Crystal, Space group, Case, Theory, Remark, Result
zirconium nickel tin (ZrNiSn), P-62m, -, PBEsol, -, density of electronic states g(E) within roughly 0.2 eV on either side of the Fermi level 0.569 states/eV per atom
FeNiB2, Amm2, +1% [010] uniaxial strain, PBEsol, -, density of electronic states g(E) within roughly 0.2 eV on either side of the Fermi level 0.450 states/eV per atom; mean magnitude of the group velocity on the Fermi surface 3.041 10⁵ m/s; DOS spin polarization near EF 5.63 %; highest spin magnetic moment among all atomic sites 0.939 μB; E_strained − E_unstrained 0.582 meV/atom; stress along the uniaxial loading direction (positive for tension) 2.414 GPa
Cd2Mg2S3Te, Pmmm, -, LAK, -, density of electronic states g(E) within roughly 0.2 eV on either side of the Fermi level 0.044 states/eV per atom
ZrMoGeSi3, Amm2, -2.25% [100] uniaxial strain, LDA, -, density of electronic states g(E) within roughly 0.2 eV on either side of the Fermi level 0.395 states/eV per atom
AlCu, P4/mmm, on the lattice of CuNi, PBEsol, -, density of electronic states g(E) within roughly 0.2 eV on either side of the Fermi level 0.312 states/eV per atom
BiSbTe3, Cm, under 3 GPa, r2SCAN, doubtful, density of electronic states g(E) within roughly 0.2 eV on either side of the Fermi level 0.082 states/eV per atom
KAgWCl6, F-43m, -, revPBE, -, density of electronic states g(E) within roughly 0.2 eV on either side of the Fermi level 0.843 states/eV per atom
AuGaSeTe, P3m1, at 2 GPa, PBE, -, density of electronic states g(E) within roughly 0.2 eV on either side of the Fermi level 0.213 states/eV per atom; mean magnitude of the group velocity on the Fermi surface 2.876 10⁵ m/s
Na4PtO4, I4/m, -, PBE, -, density of electronic states g(E) within roughly 0.2 eV on either side of the Fermi level 1.057 states/eV per atom
W2AlN3, Immm, -, PBEsol, -, density of electronic states g(E) within roughly 0.2 eV on either side of the Fermi level 0.258 states/eV per atom
calcium iridate (CaIrO3), I4/mcm, -, PBE, -, density of electronic states g(E) within roughly 0.2 eV on either side of the Fermi level 0.504 states/eV per atom
IrAuAg2, Pmm2, -, optB88-vdW, -, density of electronic states g(E) within roughly 0.2 eV on either side of the Fermi level 0.681 states/eV per atom